Simulation summary

polar orthorhombic HfO2 (space group Pca2_1, No. 29), Ti-for-Hf substitution (Ti_Hf), net spin moment: 0 μB for charge 0, 1 μB for charge -1
functional: DD-r²SCAN
remark: such values missed their lab check
classical (Franck-Condon) emission energy for radiative electron capture at charge 0: 1.71 eV
vertical photoionization energy for electron emission from charge state -1: 3.97 eV
vertical emission energy for radiative hole capture at charge state -1: 2.91 eV
E_abs for hole photoemission to the valence band from q = 0 (vertical): 5.17 eV

β-Si3N4 (space group P63/m), interstitial Si, net spin 1 μB at charge +1 and 0 μB at charge 0
functional: HSE06
remark: the spin is unsure; such energies were too low in their lab check
classical (Franck-Condon) emission energy for radiative electron capture at charge +1: 1.43 eV
vertical photoionization energy for electron emission from charge state 0: 3.36 eV
vertical emission energy for radiative hole capture at charge state 0: 2.41 eV
E_abs for hole photoemission to the valence band from q = +1 (vertical): 4.34 eV

α-quartz SiO2 (space group P3_221, No. 154), Hg-for-Si substitution (Hg_Si), net spin moment: 1 μB for charge +1, 0 μB for charge 0
functional: HSE06
remark: it has rearranged away from the named sites; the same atoms are lower as another defect; such energies were too low in their lab check
classical (Franck-Condon) emission energy for radiative electron capture at charge +1: 6.06 eV
E_abs for hole photoemission to the valence band from q = +1 (vertical): 1.77 eV

diamond cubic Si (space group Fd-3m), Bi on Si's site next to a vacancy of Si, net spin 1 μB at charge 0 and 2 μB at charge -1
functional: r2SCAN
remark: the spin is unsure; may be a broken-symmetry spin state; such energies were too low in their lab check
classical (Franck-Condon) emission energy for radiative electron capture at charge 0: 0.14 eV
vertical photoionization energy for electron emission from charge state -1: 0.30 eV
vertical emission energy for radiative hole capture at charge state -1: 0.48 eV
E_abs for hole photoemission to the valence band from q = 0 (vertical): 0.63 eV

wurtzite GaN (space group P63mc), interstitial O, net spin 1 μB at charge +1 and 0 μB at charge 0
functional: HISS
remark: the same atoms are lower as another defect; such values missed their lab check
classical (Franck-Condon) emission energy for radiative electron capture at charge +1: 1.52 eV
vertical photoionization energy for electron emission from charge state 0: 3.87 eV
vertical emission energy for radiative hole capture at charge state 0: 0.18 eV
E_abs for hole photoemission to the valence band from q = +1 (vertical): 2.54 eV

α-Al2O3, vacant Al site (Va_Al), total magnetic moment 2 μB for q = -1 and 1 μB for q = -2, metastable configuration at q = -1
functional: HISS
remark: such values missed their lab check
classical (Franck-Condon) emission energy for radiative electron capture at charge -1: 5.57 eV
vertical photoionization energy for electron emission from charge state -2: 8.86 eV
vertical emission energy for radiative hole capture at charge state -2: 0.59 eV
E_abs for hole photoemission to the valence band from q = -1 (vertical): 3.88 eV

4H-SiC, Al-for-Si substitution (Al_Si), at a hexagonal (h) Si lattice site, total spin moment 1 μB in the 0 charge state and 0 μB in the -1 charge state
functional: DD-r²SCAN
remark: such values missed their lab check
classical (Franck-Condon) emission energy for radiative electron capture at charge 0: 3.00 eV
E_abs for hole photoemission to the valence band from q = 0 (vertical): 0.51 eV